DFT results

We ran r2SCAN+rVV10 on HfSiO4(110) (I41/amd) on a TiN(100) (Fm-3m) substrate (remark: this method missed its lab check) and found that its high-frequency relative permittivity ε_∞ of the film normal to the interface is 3.67.

When Si2N2O(110) (Cmc21) on a TeO3(01-12) (R-3c) substrate is calculated with r2SCAN+rVV10, the separation work is 2.68 J/m2, the shortest distance across the interface is 1.44 Å and the dipole potential step across the interface is -2.75 eV.

We ran HSE06+SOC on AlAs/Hg0.375Zn0.625S on GaAs(110) (remark: this method failed a lab check: barrier for electrons) and found that its band offset CBM(second layer) − CBM(first layer) is -0.825 eV.

When a Pb(111) coating on LiNbO3(11−20) is calculated with r2SCAN+rVV10 (remark: this method failed a lab check: a work of adhesion's change between two substrates), the ideal work of separation (W_sep) is 0.38 J/m2, the metal–substrate work of adhesion W_a (not exceeding 2σ_metal) is 0.38 J/m2 and the contact angle is 100 degrees.

We ran HSE06+SOC on an In0.0625Al0.6875Ga0.25Sb/AlSb0.875As0.125 heterostructure (substrate: AlSb(001)) and found that its band offset CBM(second layer) − CBM(first layer) is -0.098 eV, its band offset VBM(first layer) − VBM(second layer) is 0.163 eV, its calculated energy gap of the first layer is 1.354 eV and its calculated energy gap of the second layer is 1.419 eV.

We ran r2SCAN+rVV10 on In(001) (I4/mmm) on a HfSiS(001) (P4/nmm) substrate and found that its separation work is 0.45 J/m2, its shortest distance across the interface is 2.95 Å and its work function of the film minus that of the substrate is -0.70 eV.

We ran r2SCAN with hybrid band edges on amorphous Hf0.9Ca0.1O1.9 on 4H-SiC (remark: a learned potential made the glass; this method failed a lab check: barrier for electrons) and found that its conduction-edge offset (insulator relative to the semiconductor) is 1.029 eV.

When a TaSi2 contact to c-BN(110) is calculated with r2SCAN with HSE06 band edges (remark: this method failed its lab check), the E_c − E_F at the interface is 2.61 eV and the E_F − E_v at the interface is 3.17 eV.